Calculated properties

At the PBE level, ordered Cd0.5Zn0.5O [R3m, rhombohedral] (+1% biaxial strain in the (11-20) plane) shows a lattice constant a of 3.444 angstrom, a lattice parameter c of 17.40 angstrom, a mass per unit volume of 5.909 g/cm^3, an average nearest-neighbour interatomic distance of 2.054 angstrom, a minimum distance from Cd to its nearest neighbors of 2.198 angstrom and a maximum first-shell bond length around cadmium of 2.238 angstrom.

According to r²SCAN, 2H-copper gallium oxide [P6_3/mmc, hexagonal] has a static dielectric constant of 9.8.

At the r²SCAN level, ZnLaSbO [P4/nmm, tetragonal] (remark: doubtful: it includes the strain energy of another functional's geometry) shows a formation energy per atom of -1.97 eV per atom.

According to AM05, Mo4W3 [R-3m, rhombohedral] (remark: doubtful: it includes the strain energy of another functional's geometry) has a formation energy per atom of 0.41 eV per atom.

At the MACE-MPA-0 (machine-learned potential) level, Al6FeMo [C2/m, monoclinic] (-1.2% biaxial strain in the (100) plane) shows an energy difference ΔE with respect to the unstrained lattice of 3.907 meV/atom and an avg. in-plane stress (+ = tension) of -3.836 GPa.

According to PBEsol, FeCuS2O8 [C2/m, monoclinic] has a volume per atom of 11.5 A^3/atom.

According to MACE-MPA-0 (machine-learned potential), Al6Cu2Ru [I4/mmm, tetragonal] has an incompressibility of 98 GPa.

According to MACE-MPA-0 (machine-learned potential), Ca2SrPBi [P4/mmm, tetragonal] has a lowest zone-centre optic mode frequency (negative when imaginary) of -26.85 cm^-1.

At the PBE level, Ni5Ca4As5 [Cmcm, orthorhombic] shows a lattice constant a of 4.040 angstrom, a unit-cell edge length b of 31.16 angstrom and a lattice parameter c of 8.149 angstrom.

At the PBE level, FeTeS [P2_1/c, monoclinic] (-1% uniaxial strain along [010]) shows a volume per atom of 17.2 A^3/atom.

According to PET-MAD-S 1.6 (machine-learned potential), pyrite-type osmium disulfide has a G_H of 135.4 GPa, an E_VRH of 323.6 GPa, a c11 of 442.7 GPa, a c12 of 43.76 GPa, a c44 of 104.0 GPa and a Poisson's ratio from the Hill-averaged bulk and shear moduli of 0.195.

According to MACE-MPA-0 (machine-learned potential), epsilon-hafnium dihydride [I4/mmm, tetragonal] (remark: doubtful: it relaxed to a cell whose proportions differ from the given one's by over 8%) has a lowest zone-centre optic mode frequency (negative when imaginary) of 963.6 cm^-1.

At the PBEsol level, SrMnO3 [Pm-3m] (on the lattice of SrVO3) shows an average nearest-neighbour interatomic distance of 2.066 angstrom and an average nearest-neighbor distance at the 6-coordinate Mn site of 1.908 angstrom.

At the PBE level, VNbS4 [P-6m2, hexagonal] shows an electronic DOS in a window of about ±0.2 eV centered on the Fermi energy of 0.621 states/eV per atom, a spin polarization ratio near the Fermi energy of -18.43 % and a largest local spin magnetic moment μ_spin of 0.774 μ_B.

According to PBE+D3, InAuSSe [P3m1, trigonal] has an average Fermi velocity of 4.117 10⁵ m/s.

According to PET-OMAD-S (machine-learned potential), AuScSTe [Pmm2, orthorhombic] has a volume per atom of 22.0 A^3/atom.

At the r²SCAN level, Sr6Mn2Rh3O15 [R32] shows a net spin moment of 0.04 μB per atom.

At the PET-OMat-S (machine-learned potential) level, Pt2FeCr [Pmmm, orthorhombic] shows an incompressibility of 168 GPa.

At the PBE+D3(BJ) level, TaWS4 [Cm] (+2.4% uniaxial strain along [100]) shows a calculated band gap of 0.00 eV.

At the rev-vdW-DF2 level, W3VS7Se [P3m1, trigonal] (on the lattice of NbW3S7Se) shows an electronic DOS in a window of about ±0.4 eV centered on the Fermi energy of 0.166 states/eV per atom, a spin polarization ratio near the Fermi energy of -23.94 % and a largest local spin magnetic moment μ_spin of 0.728 μ_B.

At the PBEsol level, ordered Sn0.25Ge0.75 [R3m, rhombohedral] (-1% biaxial strain in the (11-20) plane) shows a volume per atom of 25.4 A^3/atom.

At the SevenNet-l3i5 (machine-learned potential) level, IrCu7 [P4/mmm] (-0.75% uniaxial strain along [110]) shows an energy difference ΔE with respect to the unstrained lattice of 0.285 meV/atom and a stress along the uniaxial loading direction (positive for tension) of -1.007 GPa.

At the SevenNet-l3i5 (machine-learned potential) level, Rh3Pb2Se2 [R-3m] shows a formation energy per atom of -0.32 eV per atom.

According to PET-OMat-S (machine-learned potential), FeNi [C2/m, monoclinic] (+1.5% biaxial strain in the (100) plane, other dimensions held) has an energy difference ΔE with respect to the unstrained lattice of 5.988 meV/atom and an avg. in-plane stress (+ = tension) of 5.537 GPa.